First-principles data

LAK ΔSCF on r2SCAN geometries gives an O atom (neighbours Ga at 1.84 Å (which has 4 O), Ga at 1.90 Å (4 O), In at 2.11 Å (4 O); 2.3 Å from the defect) at an O vacancy (charge +2; the missing O was bonded to 1 In and 2 Ga; nearest metals In at 2.5 Å, Ga at 2.6 Å, Ga at 2.8 Å, Zn at 3.3 Å and Zn at 3.3 Å) in amorphous InGaZnO4 of low density (4.75 g/cm³) (remark: not checked against measurements; a learned potential made the glass; without the cell's charged background, about 0.2 eV higher per unit of positive charge) an O 1s BE shift vs. mean O BE of the defect-free film of 0.79 eV.